[r2SCAN] NaLi₇ intermetallic [Fm3̄m]: calculated density = 0.64 g cm⁻³, energy above the lowest-energy combination of other phases = 24 meV per atom, E_coh per atom = 1.49 eV/atom, density of states at the Fermi level = 0.46 per eV per atom
[PBE] erbium osmium silicide ErOsSi [Pnma]: calculated density = 12.04 g cm⁻³, energy above the lowest-energy combination of other phases = -6 meV per atom, density of states at the Fermi level = 0.87 per eV per atom